{"compound": "monoclinic ordered GaSe0.75S0.25", "space_group": "Cm", "method": "r2SCAN+D3(BJ)", "average interlayer distance d [Å]": 7.957}
{"compound": "monoclinic ordered GeS0.25Se0.75", "space_group": "P21/m", "method": "rVV10", "average interlayer distance d [Å]": 5.588}
{"compound": "monoclinic ordered Hf0.5Ti0.5Se1.25Te0.75", "space_group": "Pm", "method": "r2SCAN+D3(BJ)", "average interlayer distance d [Å]": 6.460}
{"compound": "monoclinic NbWS3Se", "space_group": "Pm", "method": "r2SCAN+D3(BJ)", "average interlayer distance d [Å]": 6.155}
{"compound": "monoclinic BiSb3S2Te4", "space_group": "Pm", "method": "HSE06+D3", "average interlayer distance d [Å]": 10.08}
{"compound": "monoclinic Ge2BiSb3Te8", "space_group": "Pm", "method": "r2SCAN+rVV10", "average interlayer distance d [Å]": 14.05}
{"compound": "monoclinic CaSb2O4", "space_group": "C2/m", "method": "r2SCAN+D3(BJ)", "average interlayer distance d [Å]": 9.430}
{"compound": "Sn2TeSe6", "space_group": "C2/m", "method": "HSE06+D3", "average interlayer distance d [Å]": 6.402}
{"compound": "monoclinic SnSSe", "space_group": "C2/c", "method": "HSE06+D3", "average interlayer distance d [Å]": 6.258}
{"compound": "monoclinic Zr2WTiTe8", "space_group": "C2/m", "method": "rVV10", "average interlayer distance d [Å]": 6.744}
{"compound": "MnSnSe4", "space_group": "C2/m", "method": "r2SCAN+rVV10", "average interlayer distance d [Å]": 5.941}
{"compound": "SnBiSbTe4", "space_group": "P2/m", "method": "r2SCAN+rVV10", "average interlayer distance d [Å]": 14.08}
{"compound": "monoclinic Hf2SnSe6", "space_group": "C2/m", "method": "HSE06+D3", "average interlayer distance d [Å]": 6.373}
{"compound": "monoclinic ordered Hf0.75Zr0.25Se0.25Te1.75", "space_group": "Cm", "method": "r2SCAN+D3(BJ)", "average interlayer distance d [Å]": 6.716}
{"compound": "monoclinic GaTe", "method": "r2SCAN+D3(BJ)", "average interlayer distance d [Å]": 7.564}
{"compound": "monoclinic Ge2ZrF8", "space_group": "C2/m", "method": "r2SCAN+rVV10", "average interlayer distance d [Å]": 4.943}
{"compound": "monoclinic HfVSe3Te", "space_group": "Cm", "method": "rVV10", "average interlayer distance d [Å]": 6.460}
{"compound": "monoclinic WSTe", "space_group": "Pm", "method": "r2SCAN+D3(BJ)", "average interlayer distance d [Å]": 6.773}
{"compound": "monoclinic SbS2", "space_group": "C2/m", "method": "HSE06+D3", "average interlayer distance d [Å]": 5.184}
{"compound": "monoclinic ordered Sn0.5Ge0.5Se", "space_group": "P21/c", "method": "r2SCAN+rVV10", "average interlayer distance d [Å]": 5.643}
{"compound": "monoclinic ordered Hf0.25Zr0.5Ti0.25S2", "space_group": "P2", "method": "HSE06+D3", "average interlayer distance d [Å]": 5.969}
{"compound": "monoclinic ordered In0.75Ga0.25Se0.5S0.5", "space_group": "Pm", "method": "r2SCAN+D3(BJ)", "average interlayer distance d [Å]": 8.231}
{"compound": "monoclinic TaMoSe3Te", "space_group": "Cm", "method": "r2SCAN+D3(BJ)", "average interlayer distance d [Å]": 6.686}
{"compound": "Mo3S3SeTe2", "space_group": "Cm", "method": "HSE06+D3", "average interlayer distance d [Å]": 6.684}